Calculated properties

[r2SCAN+D3(BJ)] C9H14Cl6N2O4 (space group P21): electron band mass = 2.81 m0
[PBEsol+SOC] Fe3 Ni1 O6 (space group Cmmm), -4.5% uniaxial strain parallel to [001]: computed band-gap energy = 0.0 eV